- freestanding ZrO2 membrane with (001) faces and 6 cation layers, derived from the monoclinic P21/c polymorph, biaxially strained by +1.5%, no adsorbates: HSE06 on r²SCAN+rVV10 geometries (remark: not checked against measurements; the k-mesh can miss a band edge) ionisation energy (mean of both faces) 7.90 eV, electron affinity (mean of both faces) 2.89 eV, calculated band gap (counting any surface states) 5.01 eV
- Cl/Cu(111) with 9.1 Cl atoms nm⁻² adsorbed on the originally clean surface, reaction Cl(g) → Cl(surface), periodic surface cell, 0.66 nm² in area: rev-vdW-DF2//r²SCAN+rVV10 (remark: r2SCAN+rVV10 missed its lab check) mean reaction energy (from zero up to this coverage) -3.00 eV
- α-quartz silicon dioxide, Li_i, net spin moment: 1 μB for charge 0, 0 μB for charge -1: DFT-HSE06 (remark: one charge is never the lowest (negative U); such values missed their lab check) relaxation energy (charge 0, from the geometry of charge -1) 2.25 eV, relaxation energy (charge -1, from the geometry of charge 0) 2.48 eV
- reaction [Cr(H2O)6]³⁺ + C6H5N3 ⇌ [Cr(C6H5N3)(H2O)5]³⁺ + H2O in aqueous solution, ligand, in any protonation state: benzotriazole: r²SCAN-D4/SMD//B3LYP-D4 with no outer waters (remark: the same calculation in ωB97M-V/SMD missed its lab check; the method's mean absolute error on like measurements is 8.8 log units) log10 of the binding constant at 25 °C 1.6